Relaxed structures from a DFT study of Sn substituting for Si at the coincidence interface of Si-terminated CoSi2(111) with β-Si3N4(0001)

They can include metastable forms and reference structures, such as a clean host or a free molecule. Learned potentials proposed many of the starting structures, and made any amorphous part.

A periodic cell (Co20N32Si63Sn), relaxed in r2SCAN with the first 26 atoms held:
116
Lattice="7.5171 0 0 -3.7586 6.51 0 3.7586 -2.17 27.2728" pbc="T T T"
Si 3.755 2.171 0.519
Si 0.167 2.176 0.615
Si -1.964 5.275 0.615
Si 1.785 5.571 0.615
Si 9.728 -1.459 23.218
Si 5.142 -1.187 23.218
Si 7.67 2.648 23.218
N -0.004 4.341 23.22
N 2.367 0.247 23.263
N 6.115 1.931 23.263
N 2.783 4.335 23.263
N 8.937 -1.884 24.659
N 5.17 -0.29 24.659
N 8.434 2.176 24.659
Si 2.268 1.125 24.775
Si 5.404 1.406 24.775
N 3.755 2.171 24.774
Si 3.593 3.982 24.775
Si 9.295 -1.256 26.278
Si 5.535 -0.913 26.278
Si 7.711 2.172 26.278
Si 3.755 2.171 26.638
Co 7.246 -2.151 27.038
Co 9.51 0.845 27.038
Co 5.784 1.308 27.038
Co -0.004 4.341 27.212
Si 3.709 -0.006 2.1
Si 5.648 3.185 2.099
Si 1.924 3.267 2.098
Si 7.519 -0.026 2.192
Co 3.763 2.146 2.857
Co 0.053 2.154 2.853
Co -1.892 5.357 2.861
Co 1.853 5.437 2.86
Si 1.902 1.037 3.634
Si 5.657 1.086 3.632
Si 0.005 4.314 3.619
Si 3.738 4.313 3.638
Si 0.013 2.121 5.153
Si 3.768 2.124 5.155
Si -1.877 5.374 5.157
Si 1.888 5.382 5.159
Co 1.882 1.036 5.916
Co 5.652 1.04 5.911
Co 0.003 4.285 5.904
Co 3.769 4.291 5.923
Si 3.766 -0.052 6.641
Si 7.522 -0.051 6.694
Si 1.886 3.208 6.67
Si 5.648 3.197 6.681
Si 1.871 1.036 8.198
Si 5.631 0.978 8.192
Si 0.013 4.251 8.193
Si 3.788 4.282 8.208
Co 3.729 -0.109 8.917
Co 7.521 -0.057 9.007
Co 5.682 3.144 8.99
Co 1.905 3.232 8.966
Si 3.769 2.074 9.613
Si -1.905 5.327 9.713
Si 0.071 2.088 9.779
Si 1.883 5.4 9.787
Si 3.587 -0.121 11.151
Si 1.982 3.157 11.178
Si 7.549 0.014 11.347
Si 5.802 3.081 11.251
Co 3.883 1.933 11.853
Co -1.913 5.248 12.022
Co 5.498 -0.758 12.145
Co 0.272 2.147 12.164
Si 0.058 4.325 12.539
Si 2.043 0.921 12.861
Sn 3.659 4.146 12.921
Si 5.795 1.287 12.97
Si 0.158 2.554 14.433
N -0.048 4.362 14.41
Si 5.857 5.131 14.423
Si 5.184 -1.081 14.454
N 2.331 0.313 14.515
N 6.087 1.922 14.578
N 2.66 4.305 14.69
N 0.948 2.171 15.943
N 5.11 4.616 15.932
N 5.09 -0.203 15.963
Si 2.356 1.202 15.971
Si 5.276 1.495 16.006
N 3.734 2.2 15.994
Si 3.549 3.89 16.038
Si 5.105 -1.133 17.417
N 2.342 0.241 17.416
N 6.122 1.95 17.44
Si 0.171 2.65 17.405
N -0.024 4.352 17.38
Si 5.925 5.044 17.397
N 2.749 4.388 17.476
N 5.125 -0.2 18.878
Si 2.371 1.157 18.88
Si 5.313 1.509 18.896
N 0.977 2.164 18.862
N 3.741 2.188 18.9
Si 3.544 3.889 18.909
N 5.116 4.586 18.865
Si 9.695 -1.484 20.319
Si 5.119 -1.135 20.328
N 2.352 0.227 20.339
N 6.136 1.946 20.349
Si 7.707 2.645 20.322
N -0.009 4.346 20.315
N 2.756 4.37 20.361
N 5.148 -0.219 21.787
Si 2.373 1.161 21.799
Si 5.316 1.487 21.805
N 0.976 2.157 21.78
N 3.751 2.175 21.817
Si 3.568 3.875 21.806
N 5.129 4.586 21.781

A periodic cell (Co20N32Si63Sn), relaxed in r2SCAN with the first 26 atoms held:
116
Lattice="7.5171 0 0 -3.7586 6.51 0 3.7586 -2.17 27.2728" pbc="T T T"
Si 3.755 2.171 0.519
Si 0.167 2.176 0.615
Si -1.964 5.275 0.615
Si 1.785 5.571 0.615
Si 9.728 -1.459 23.218
Si 5.142 -1.187 23.218
Si 7.67 2.648 23.218
N -0.004 4.341 23.22
N 2.367 0.247 23.263
N 6.115 1.931 23.263
N 2.783 4.335 23.263
N 8.937 -1.884 24.659
N 5.17 -0.29 24.659
N 8.434 2.176 24.659
Si 2.268 1.125 24.775
Si 5.404 1.406 24.775
N 3.755 2.171 24.774
Si 3.593 3.982 24.775
Si 9.295 -1.256 26.278
Si 5.535 -0.913 26.278
Si 7.711 2.172 26.278
Si 3.755 2.171 26.638
Co 7.246 -2.151 27.038
Co 9.51 0.845 27.038
Co 5.784 1.308 27.038
Co -0.004 4.341 27.212
Si 3.704 0.015 2.099
Si 5.643 3.205 2.099
Si 1.915 3.288 2.099
Si 7.513 0 2.195
Co 0.044 2.18 2.86
Co 3.757 2.169 2.854
Co -1.899 5.382 2.861
Co 1.847 5.462 2.861
Si 1.896 1.066 3.635
Si 5.649 1.112 3.636
Si -0.002 4.343 3.628
Si 3.731 4.338 3.635
Si -0.003 2.17 5.161
Si 3.753 2.169 5.154
Si -1.884 5.421 5.161
Si 1.872 5.426 5.162
Co 1.875 1.089 5.916
Co 5.627 1.083 5.917
Co -0.005 4.339 5.918
Co 3.757 4.335 5.917
Si 3.743 0.002 6.683
Si 7.511 -0.001 6.66
Si 5.634 3.245 6.681
Si 1.879 3.26 6.681
Si 1.859 1.117 8.204
Si 5.597 1.055 8.203
Si -0.009 4.335 8.202
Si 3.784 4.327 8.204
Co 7.506 -0.001 8.912
Co 3.69 -0.017 8.99
Co 5.67 3.208 8.986
Co 1.892 3.309 8.986
Si 0.058 2.203 9.741
Si 3.753 2.169 9.689
Si -1.893 5.352 9.741
Si 1.814 5.46 9.738
Si 3.545 -0.021 11.262
Si 5.738 3.085 11.261
Si 1.955 3.43 11.262
Sn 7.505 -0.003 11.399
Co 3.747 2.163 11.945
Co 5.417 -0.862 12.184
Co 0.289 2.235 12.185
Co 5.534 5.127 12.186
Si -0.011 4.337 12.607
Si 2.081 1.029 12.979
Si 5.566 1.294 12.98
Si 3.597 4.175 12.977
Si 5.222 -1.119 14.444
Si 0.167 2.537 14.445
Si 5.862 5.087 14.445
N -0.008 4.338 14.483
N 2.333 0.273 14.556
N 6.1 1.889 14.556
N 2.818 4.343 14.554
N 5.142 -0.237 15.953
Si 2.368 1.177 15.994
Si 5.301 1.467 15.995
N 0.972 2.167 15.953
N 3.751 2.169 15.979
Si 3.583 3.863 15.994
N 5.138 4.576 15.953
Si 5.127 -1.154 17.411
N 2.354 0.22 17.433
N 6.138 1.934 17.433
Si 0.186 2.64 17.411
N -0.007 4.339 17.4
N 2.763 4.354 17.433
Si 5.942 5.022 17.41
N 5.149 -0.216 18.869
Si 2.381 1.143 18.889
Si 5.327 1.495 18.89
N 0.988 2.153 18.869
N 3.752 2.17 18.893
Si 3.55 3.871 18.89
N 5.12 4.572 18.869
Si 9.696 -1.494 20.323
Si 5.126 -1.145 20.324
N 2.358 0.217 20.346
N 6.142 1.939 20.346
Si 7.713 2.639 20.323
N -0.005 4.34 20.317
N 2.759 4.355 20.346
N 5.156 -0.225 21.782
Si 2.376 1.158 21.802
Si 5.32 1.483 21.802
N 0.979 2.154 21.782
N 3.754 2.17 21.814
Si 3.567 3.87 21.802
N 5.128 4.582 21.782

A periodic cell (Co20N32Si63Sn), relaxed in r2SCAN with the first 26 atoms held:
116
Lattice="7.5171 0 0 -3.7586 6.51 0 3.7586 -2.17 27.2728" pbc="T T T"
Si 3.755 2.171 0.519
Si 0.167 2.176 0.615
Si -1.964 5.275 0.615
Si 1.785 5.571 0.615
Si 9.728 -1.459 23.218
Si 5.142 -1.187 23.218
Si 7.67 2.648 23.218
N -0.004 4.341 23.22
N 2.367 0.247 23.263
N 6.115 1.931 23.263
N 2.783 4.335 23.263
N 8.937 -1.884 24.659
N 5.17 -0.29 24.659
N 8.434 2.176 24.659
Si 2.268 1.125 24.775
Si 5.404 1.406 24.775
N 3.755 2.171 24.774
Si 3.593 3.982 24.775
Si 9.295 -1.256 26.278
Si 5.535 -0.913 26.278
Si 7.711 2.172 26.278
Si 3.755 2.171 26.638
Co 7.246 -2.151 27.038
Co 9.51 0.845 27.038
Co 5.784 1.308 27.038
Co -0.004 4.341 27.212
Si 3.69 0.016 2.099
Si 5.631 3.204 2.099
Si 1.903 3.29 2.102
Si 7.497 0.001 2.191
Co 0.03 2.181 2.86
Co 3.742 2.172 2.858
Co -1.917 5.383 2.86
Co 1.829 5.463 2.86
Si 1.877 1.067 3.637
Si 5.632 1.112 3.635
Si -0.021 4.345 3.625
Si 3.711 4.342 3.632
Si -0.03 2.17 5.162
Si 3.727 2.172 5.16
Si -1.915 5.431 5.16
Si 1.843 5.43 5.159
Co 1.848 1.095 5.923
Co 5.601 1.08 5.917
Co -0.038 4.345 5.911
Co 3.725 4.346 5.912
Si 3.717 0.001 6.691
Si 7.484 0.003 6.691
Si 1.843 3.275 6.677
Si 5.603 3.253 6.663
Si 1.821 1.13 8.191
Si 5.582 1.052 8.194
Si -0.064 4.352 8.201
Si 3.751 4.357 8.197
Co 5.615 3.203 8.926
Co 3.658 -0.008 9.007
Co 7.496 0.009 9.005
Co 1.841 3.362 8.98
Si 3.641 2.157 9.642
Si 0.069 2.15 9.735
Si -1.954 5.391 9.778
Si 1.829 5.544 9.776
Si 1.872 3.539 11.208
Si 3.552 0.001 11.28
Si 7.537 -0.016 11.331
Sn 5.583 2.987 11.347
Co 3.354 2.16 11.98
Co 5.513 -0.808 12.157
Co 0.417 2.126 12.212
Co 5.481 5.232 12.198
Si 0.015 4.38 12.585
Si 3.51 4.365 12.888
Si 1.936 0.76 13
Si 5.984 1.116 13.022
Si 5.256 -1.13 14.436
Si 0.216 2.541 14.446
Si 5.884 5.084 14.444
N 0.021 4.336 14.45
N 2.848 4.334 14.54
N 2.389 0.259 14.607
N 6.141 1.884 14.577
N 5.163 -0.244 15.942
N 5.166 4.565 15.947
Si 2.4 1.185 16.016
Si 5.322 1.459 16.001
N 1.006 2.176 15.958
N 3.782 2.169 15.986
Si 3.61 3.859 15.981
Si 5.148 -1.159 17.405
N 2.371 0.22 17.445
N 6.161 1.925 17.436
Si 0.205 2.638 17.414
N 0.011 4.338 17.392
N 2.785 4.353 17.422
Si 5.959 5.022 17.411
N 5.163 -0.219 18.863
Si 2.394 1.143 18.9
Si 5.341 1.491 18.891
N 1.003 2.155 18.873
N 3.767 2.168 18.892
Si 3.563 3.869 18.885
N 5.134 4.569 18.866
Si 9.704 -1.495 20.324
Si 5.135 -1.147 20.321
N 6.152 1.936 20.347
Si 7.721 2.639 20.325
N 0.002 4.34 20.313
N 2.768 4.354 20.34
N 2.366 0.215 20.351
N 5.16 -0.226 21.779
Si 2.38 1.158 21.806
Si 5.324 1.482 21.802
N 0.983 2.156 21.783
N 3.758 2.17 21.811
Si 3.569 3.87 21.802
N 5.131 4.581 21.78

A periodic cell (Co20N32Si63Sn), relaxed in r2SCAN with the first 26 atoms held:
116
Lattice="7.5171 0 0 -3.7586 6.51 0 3.7586 -2.17 27.2728" pbc="T T T"
Si 3.755 2.171 0.519
Si 0.167 2.176 0.615
Si -1.964 5.275 0.615
Si 1.785 5.571 0.615
Si 9.728 -1.459 23.218
Si 5.142 -1.187 23.218
Si 7.67 2.648 23.218
N -0.004 4.341 23.22
N 2.367 0.247 23.263
N 6.115 1.931 23.263
N 2.783 4.335 23.263
N 8.937 -1.884 24.659
N 5.17 -0.29 24.659
N 8.434 2.176 24.659
Si 2.268 1.125 24.775
Si 5.404 1.406 24.775
N 3.755 2.171 24.774
Si 3.593 3.982 24.775
Si 9.295 -1.256 26.278
Si 5.535 -0.913 26.278
Si 7.711 2.172 26.278
Si 3.755 2.171 26.638
Co 7.246 -2.151 27.038
Co 9.51 0.845 27.038
Co 5.784 1.308 27.038
Co -0.004 4.341 27.212
Si 3.697 -0.004 2.093
Si 5.64 3.185 2.091
Si 1.914 3.271 2.094
Si 7.508 -0.022 2.189
Co 3.752 2.148 2.85
Co 0.043 2.156 2.85
Co -1.907 5.36 2.856
Co 1.842 5.441 2.855
Si 1.891 1.041 3.625
Si 5.644 1.09 3.619
Si -0.007 4.318 3.607
Si 3.725 4.313 3.625
Si -0.005 2.129 5.148
Si 3.747 2.126 5.147
Si -1.893 5.378 5.151
Si 1.868 5.386 5.15
Co 1.868 1.046 5.905
Co 5.626 1.044 5.893
Co -0.009 4.295 5.886
Co 3.743 4.287 5.902
Si 3.744 -0.048 6.646
Si 7.504 -0.049 6.644
Si 5.631 3.207 6.65
Si 1.863 3.213 6.678
Si 5.614 0.982 8.168
Si 1.847 1.053 8.178
Si -0.004 4.281 8.174
Si 3.756 4.266 8.184
Co 3.7 -0.076 8.934
Co 7.506 -0.08 8.925
Co 5.672 3.159 8.942
Co 1.859 3.242 8.996
Si 3.776 2.113 9.638
Si 0 2.051 9.746
Si -1.932 5.323 9.718
Si 1.86 5.434 9.787
Si 3.537 0.069 11.136
Si 7.558 -0.113 11.197
Si 1.965 2.918 11.162
Si 5.612 3.076 11.174
Co 3.775 2.092 11.968
Co 5.428 5.218 12.088
Co 5.594 -0.422 12.21
Co 0.121 1.921 12.152
Sn 0.152 4.335 12.338
Si 2.017 0.904 12.944
Si 3.511 4.277 12.877
Si 5.547 1.53 13.163
Si 5.886 5.102 14.428
Si 5.259 -1.003 14.463
Si 0.173 2.583 14.495
N 0.052 4.397 14.507
N 2.814 4.388 14.511
N 2.354 0.287 14.563
N 6.06 2.119 14.694
N 5.132 4.621 15.942
N 5.188 -0.158 15.987
Si 2.371 1.193 15.999
N 0.97 2.17 15.978
N 3.728 2.213 16.004
Si 3.575 3.908 15.965
Si 5.286 1.55 16.078
Si 5.136 -1.114 17.421
N 2.366 0.242 17.439
Si 0.195 2.675 17.435
N 0.002 4.375 17.397
N 2.764 4.386 17.423
Si 5.941 5.046 17.404
N 6.139 1.993 17.496
N 5.154 -0.191 18.887
Si 2.386 1.161 18.896
Si 5.327 1.519 18.928
N 0.997 2.174 18.883
N 3.753 2.191 18.907
Si 3.549 3.892 18.88
N 5.119 4.595 18.865
Si 9.695 -1.481 20.321
Si 5.127 -1.135 20.329
N 2.36 0.228 20.348
Si 7.717 2.653 20.335
N -0.006 4.352 20.319
N 2.76 4.368 20.344
N 6.147 1.954 20.373
N 5.153 -0.22 21.789
Si 2.378 1.163 21.805
Si 5.317 1.487 21.813
N 0.984 2.162 21.788
N 3.754 2.176 21.819
Si 3.567 3.876 21.799
N 5.127 4.589 21.781

A slab (Co20N32Si63Sn), relaxed in r2SCAN with the first 26 atoms held:
116
Lattice="7.5171 0 0 -3.7586 6.51 0 0 0 38.84" pbc="T T F"
Si 0.153 2.648 15.513
N -0.004 4.341 15.516
Si -1.548 5.051 15.513
Si 1.383 5.323 15.513
N 2.367 0.247 15.559
N 6.115 1.93 15.559
N 2.783 4.335 15.559
N 0.917 2.176 16.954
N -2.339 4.626 16.954
N 1.41 6.22 16.954
Si 2.268 1.125 17.071
Si 5.404 1.406 17.071
N 3.755 2.171 17.07
Si 3.593 3.981 17.071
Si 0.194 2.171 18.574
Si -1.982 5.254 18.574
Si 1.775 5.597 18.574
Si 3.755 2.171 18.934
Co 1.993 0.845 19.334
Co 5.784 1.308 19.334
Co 3.487 4.359 19.334
Co -0.004 4.341 19.508
Si 7.513 0.001 20.088
Si 3.926 0.006 20.184
Si 1.795 3.105 20.184
Si 5.544 3.401 20.184
N -0.004 4.341 6.498
N 2.316 0.265 6.726
N 6.125 1.878 6.726
N 2.823 4.369 6.726
Si -0.029 2.67 6.979
Si -1.438 5.198 6.979
Si 1.456 5.154 6.979
Si 2.369 1.163 8.146
Si 5.32 1.474 8.146
Si 3.575 3.875 8.146
N 3.755 2.171 8.189
N 1.012 2.252 8.245
N -2.321 4.505 8.245
N 1.297 6.265 8.245
N 2.315 0.241 9.674
N 6.146 1.888 9.674
Si 0.178 2.627 9.725
N -0.004 4.341 9.68
N 2.804 4.382 9.674
Si -1.579 5.04 9.725
Si 1.389 5.355 9.725
Si 2.382 1.146 11.145
Si 5.329 1.494 11.144
N 3.755 2.171 11.149
Si 3.554 3.872 11.145
N 0.991 2.161 11.165
N -2.389 4.569 11.165
N 1.386 6.292 11.165
N 2.361 0.224 12.619
N 6.138 1.937 12.619
Si 0.192 2.638 12.618
N -0.004 4.341 12.609
N 2.766 4.352 12.619
Si -1.576 5.023 12.619
Si 1.374 5.361 12.618
Si 2.377 1.156 14.087
Si 5.322 1.484 14.087
N 0.976 2.151 14.075
N 3.755 2.171 14.099
Si 3.565 3.872 14.087
N -2.39 4.587 14.075
N 1.402 6.284 14.075
Si 1.886 1.034 21.673
Si 5.675 1.133 21.672
Si 3.698 4.364 21.671
Si -0.006 4.349 21.767
Co 3.807 0.015 22.447
Co 7.51 0.004 22.444
Co 1.855 3.209 22.443
Co 5.598 3.306 22.446
Si -0.038 2.171 23.223
Si 3.754 2.175 23.223
Si 1.892 5.401 23.228
Si -1.87 5.459 23.23
Si -0.006 0.01 24.758
Si 3.762 0.011 24.759
Si 1.868 3.255 24.757
Si 5.626 3.273 24.759
Co -0.015 2.179 25.507
Co 3.751 2.182 25.52
Co -1.883 5.444 25.519
Co 1.878 5.428 25.517
Si 1.868 1.102 26.29
Si 5.632 1.093 26.29
Si -0.006 4.35 26.293
Si 3.756 4.355 26.296
Si -0.009 2.189 27.805
Si 3.751 2.193 27.829
Si -1.889 5.444 27.826
Si 1.878 5.441 27.823
Co 1.868 1.106 28.588
Co 5.632 1.102 28.588
Co -0.007 4.353 28.588
Co 3.755 4.355 28.602
Si -0.007 0.017 29.392
Si 3.749 0.013 29.375
Si -1.882 3.268 29.392
Si 1.871 3.271 29.392
Si 1.867 1.117 30.887
Si 5.637 1.116 30.887
Si -0.006 4.362 30.886
Si 3.752 4.369 30.896
Co 3.751 0.027 31.652
Co 1.9 3.298 31.686
Co 5.605 3.297 31.685
Co 3.752 6.505 31.687
Si 3.752 2.165 32.308
Si -1.861 5.463 32.308
Si 1.846 5.464 32.31
Sn -0.007 2.193 32.958

A slab (Co20N32Si63Sn), relaxed in r2SCAN with the first 26 atoms held:
116
Lattice="7.5171 0 0 -3.7586 6.51 0 0 0 38.84" pbc="T T F"
Si 0.153 2.648 15.513
N -0.004 4.341 15.516
Si -1.548 5.051 15.513
Si 1.383 5.323 15.513
N 2.367 0.247 15.559
N 6.115 1.93 15.559
N 2.783 4.335 15.559
N 0.917 2.176 16.954
N -2.339 4.626 16.954
N 1.41 6.22 16.954
Si 2.268 1.125 17.071
Si 5.404 1.406 17.071
N 3.755 2.171 17.07
Si 3.593 3.981 17.071
Si 0.194 2.171 18.574
Si -1.982 5.254 18.574
Si 1.775 5.597 18.574
Si 3.755 2.171 18.934
Co 1.993 0.845 19.334
Co 5.784 1.308 19.334
Co 3.487 4.359 19.334
Co -0.004 4.341 19.508
Si 7.513 0.001 20.088
Si 3.926 0.006 20.184
Si 1.795 3.105 20.184
Si 5.544 3.401 20.184
Sn 4.357 3.253 5.337
N -0.002 4.31 6.476
N 2.298 0.202 6.712
N 6.021 1.965 6.703
Si -1.724 5.084 6.653
N 2.805 4.316 6.78
Si -0.051 2.686 6.962
Si 1.393 5.092 7.002
Si 2.335 1.09 8.099
N 3.714 2.158 8.144
Si 5.281 1.462 8.169
N 0.947 2.172 8.223
N 1.349 6.246 8.239
Si 3.579 3.875 8.253
N -2.361 4.526 8.251
N 2.337 0.237 9.665
N 6.116 1.888 9.668
Si 0.162 2.611 9.713
N -0.011 4.324 9.663
N 2.764 4.357 9.715
Si -1.589 5.038 9.676
Si 1.363 5.346 9.738
Si 2.375 1.138 11.131
N 3.746 2.171 11.146
Si 5.315 1.492 11.15
N 0.973 2.141 11.154
Si 3.559 3.873 11.169
N -2.389 4.575 11.154
N 1.377 6.291 11.169
N 2.362 0.224 12.614
N 6.132 1.935 12.617
Si 0.188 2.632 12.612
N -0.005 4.335 12.604
N 2.764 4.353 12.632
Si -1.578 5.024 12.607
Si 1.368 5.358 12.624
Si 2.375 1.155 14.084
Si 5.32 1.484 14.089
N 0.972 2.148 14.071
N 3.753 2.171 14.1
Si 3.569 3.872 14.093
N -2.387 4.588 14.072
N 1.399 6.284 14.076
Si 1.888 1.03 21.673
Si 5.676 1.128 21.672
Si 3.7 4.36 21.671
Si -0.004 4.344 21.768
Co 3.809 0.011 22.447
Co 7.513 0 22.444
Co 1.857 3.206 22.443
Co 5.6 3.301 22.446
Si -0.036 2.168 23.226
Si 3.756 2.17 23.223
Si 1.893 5.399 23.227
Si -1.868 5.456 23.228
Si 3.764 0.006 24.758
Si 7.513 0.005 24.755
Si 1.869 3.249 24.753
Si 5.629 3.267 24.755
Co -0.013 2.174 25.512
Co 3.754 2.179 25.522
Co -1.882 5.436 25.521
Co 1.883 5.42 25.519
Si 1.869 1.095 26.283
Si 5.636 1.086 26.282
Si -0.004 4.342 26.287
Si 3.759 4.347 26.306
Si -0.007 2.179 27.811
Si 3.752 2.189 27.823
Si -1.89 5.433 27.821
Si 1.882 5.43 27.818
Co 1.885 1.089 28.584
Co 5.619 1.085 28.584
Co 3.756 4.349 28.631
Co -0.005 4.361 28.588
Si -0.005 0.017 29.357
Si 3.752 0.008 29.409
Si -1.877 3.257 29.357
Si 1.869 3.26 29.357
Si 1.871 1.1 30.868
Si 5.634 1.099 30.868
Si -0.005 4.351 30.874
Si 3.754 4.354 30.927
Co -0.005 0.039 31.634
Co -1.863 3.254 31.632
Co 1.854 3.255 31.633
Co 3.752 0.015 31.715
Si 3.755 2.198 32.259
Si -1.897 5.429 32.262
Si 1.887 5.43 32.264
